LaAg3Zn2 intermetallic (P6/mmm, #191); r2SCAN meta-GGA; calculated density 8.224 g/cm3; mean nearest-neighbor separation 2.796 Å; unit-cell parameter a 5.680 Å; length of lattice vector c 4.288 Å; average nearest-neighbor distance at the 8-coordinate Ag site 2.769 Å
strontium lithium telluride (SrLi2Te2) (I4/mmm, #139); r2SCAN meta-GGA; calculated density 4.400 g/cm3; mean nearest-neighbor separation 2.930 Å; unit-cell parameter a 4.299 Å; length of lattice vector c 14.57 Å; average nearest-neighbor distance at the 8-coordinate Li site 2.903 Å
ordered Al0.375In0.625 (Amm2, #38); DFT (PBEsol); calculated density 6.053 g/cm3; mean nearest-neighbor separation 3.078 Å; unit-cell parameter a 5.196 Å; b-axis lattice constant 6.353 Å; length of lattice vector c 10.89 Å; average distance from Al to its 12 nearest neighbors 3.158 Å
lead scandium ruthenium oxide (PbSc2RuO6) (R3, #146); r2SCAN meta-GGA; calculated density 6.473 g/cm3; mean nearest-neighbor separation 2.062 Å; unit-cell parameter a 5.479 Å; length of lattice vector c 14.63 Å; average nearest-neighbor distance at the 6-coordinate Ru site 2.030 Å